Simulation summary

compound, case, theory, remark, result
amorphous Ta2O5 surface with an OH density of 4.7 nm⁻², "reaction [C4H9S]* + MoO2Cl2 → Cl* + [C4H9S]MoO2Cl at a full inhibitor layer of butanethiol (bound by BuSH + OH* → C4H9S* + H2O; 3.1 per nm²), less one molecule per cell,, lateral cell area: 1.27 nm²", r2SCAN+rVV10, one patch of a glass that a learned potential made; the slab has a lower form, transition-state Bader charge of the reacting Ta atom 2.84 e; transition-state Bader charge of the reacting S atom -0.52 e; transition-state Bader charge of the reacting Mo atom 2.45 e; transition-state Bader charge of the reacting Cl atom -0.58 e
bare Mo(110) surface, "reaction TaCl5 → TaCl4* + Cl* at a full inhibitor layer of butanethiol (bound by BuSH → C4H9S* + ½ H2; 5.9 per nm²), less one molecule per cell,, lateral cell area: 1.54 nm²", r2SCAN+rVV10, -, transition-state Bader charge of the reacting Ta atom 1.54 e; transition-state Bader charge of the reacting Cl atom -0.60 e
β-Si3N4(0001) with 6.0 NH2 and 6.0 NH per nm², "reaction N-Ta(NtBu)(NEt2)2* + NH3 → N-Ta(NtBu)(NH2)(NEt2)* + HNEt2 (co-reactant's ligand exchange; following N-H* + Ta(NtBu)(NEt2)3 → N-Ta(NtBu)(NEt2)2* + HNEt2; the grafted Ta is bonded to one NH of the surface), 1.50 nm² cell", r2SCAN+rVV10, -, transition-state Bader charge of the reacting Ta atom 2.58 e; transition-state Bader charge of the reacting H atom 0.49 e
amorphous InGaZnO4 surface with an OH density of 6.9 nm⁻², "reaction O-Ta(NtBu)(NEt2)2* + H2O → O-Ta(NtBu)(NEt2)(OH)* + HNEt2 (co-reactant's ligand exchange; following O-H* + Ta(NtBu)(NEt2)3 → O-Ta(NtBu)(NEt2)2* + HNEt2; the grafted Ta is bonded to two O of the surface), 1.16 nm² slab cell", r2SCAN+rVV10, one patch of a glass that a learned potential made; the reference surface relaxed to a lower form, transition-state Bader charge of the reacting Ta atom 2.71 e; transition-state Bader charge of the reacting N atom -1.23 e; transition-state Bader charge of the reacting O atom -1.22 e; transition-state Bader charge of the reacting H atom 0.55 e